{"formula": "Ca2InGa3Al4", "sg": "P-4m2", "case": "neutral Ga vacancy (4-fold site), 40-atom cell, from the pure elements", "xc": "DFT-HSE06", "remark": "doubtful: it includes the strain energy of another functional's geometry", "formation enthalpy [eV]": 0.72}
{"formula": "RbK2SbBr6", "sg": "R3", "case": "neutral Rb vacancy, 40-atom cell, from the pure elements", "xc": "DFT-PBEsol", "formation enthalpy [eV]": 3.93}
{"formula": "Li5CrCl8", "sg": "Cmmm, No. 65", "case": "neutral chlorine vacancy (VCl) (next to 5 Li), 28-site supercell, all Δμ = 0 relative to the elemental phases", "xc": "MS1", "remark": "doubtful: it includes the strain energy of another functional's geometry", "formation enthalpy [eV]": 3.00}
{"formula": "Ti3Cu2O", "sg": "P4132, No. 213", "case": "neutral titanium vacancy (VTi), 24-site supercell, all Δμ = 0 relative to the elemental phases", "xc": "MACE-MPA-0 (machine-learned potential)", "formation enthalpy [eV]": 1.62}
{"formula": "Nb4AgSnC2", "sg": "P-6m2, No. 187", "case": "neutral silver on the tin site (AgSn), 32-site supercell, all Δμ = 0 relative to the elemental phases", "xc": "MACE-MPA-0 (machine-learned potential)", "formation enthalpy [eV]": 0.69}
{"formula": "Mg2La3In4", "sg": "C2/m, No. 12", "case": "neutral magnesium on the indium site (MgIn) (3-fold site), 36-site supercell, all Δμ = 0 relative to the elemental phases", "xc": "optPBE-vdW", "remark": "doubtful: it includes the strain energy of another functional's geometry", "formation enthalpy [eV]": 0.90}
{"formula": "SrMgPd2Ga", "sg": "I-4m2", "case": "neutral Sr interstitial, 25-atom cell, from the pure elements", "xc": "DFT (LDA)", "remark": "doubtful: it includes the strain energy of another functional's geometry", "formation enthalpy [eV]": 1.34}
{"formula": "Y5Ge3", "sg": "Fmmm", "case": "neutral C interstitial, 32-atom cell, Y-rich", "xc": "r²SCAN+SOC", "remark": "doubtful: it includes the strain energy of another functional's geometry", "formation enthalpy [eV]": 0.29}
{"formula": "Cd6SSe4Te", "sg": "Cm", "case": "neutral Te-on-Se antisite (site 1 of 4), 36-atom cell, from the pure elements", "xc": "r²SCAN-L", "remark": "doubtful: it includes the strain energy of another functional's geometry", "formation enthalpy [eV]": 0.55}
{"formula": "AuAsTe", "sg": "Pnma", "case": "neutral As interstitial, 24-atom cell, from the pure elements", "xc": "DFT-PBEsol", "formation enthalpy [eV]": 0.87}
{"formula": "Ni6AuCu2Sn3", "sg": "I4/mmm, No. 139", "case": "neutral hydrogen interstitial (H_i), 24-site supercell, all Δμ = 0 relative to the elemental phases", "xc": "DFT-r2SCAN", "formation enthalpy [eV]": 0.53}
{"formula": "TaNb2WS8", "sg": "P-6m2, No. 187", "case": "neutral tantalum vacancy (VTa), 48-site supercell, all Δμ = 0 relative to the elemental phases", "xc": "r²SCAN+SOC", "remark": "doubtful: it includes the strain energy of another functional's geometry", "formation enthalpy [eV]": 5.75}
{"formula": "MnBiS2Br", "sg": "C2/m, No. 12", "case": "neutral sulfur vacancy (VS) (4-fold site), 30-site supercell, all Δμ = 0 relative to the elemental phases", "xc": "DFT-HSE06", "remark": "not the ground state; doubtful: it includes the strain energy of another functional's geometry", "formation enthalpy [eV]": 2.14}
{"formula": "Hf2WTiO8", "sg": "C2, No. 5", "case": "neutral oxygen vacancy (VO) (next to 1 Hf, 1 Ti and 1 W), 36-site supercell, all Δμ = 0 relative to the elemental phases", "xc": "DFT-r2SCAN", "formation enthalpy [eV]": 5.59}
{"formula": "LiO (dilithium peroxide)", "sg": "P-6m2, No. 187", "case": "neutral oxygen vacancy (VO), oxygen-rich, 48 atoms/cell", "xc": "DFT-PBEsol", "remark": "doubtful: the cell, or its vacuum, may be too small for this result", "formation enthalpy [eV]": 0.20}
{"formula": "Ce5Fe2B6", "sg": "R-3m, No. 166", "case": "neutral cerium vacancy (VCe) (14-fold site), 52-site supercell, all Δμ = 0 relative to the elemental phases", "xc": "BEEF-vdW", "remark": "doubtful: it includes the strain energy of another functional's geometry", "formation enthalpy [eV]": 2.32}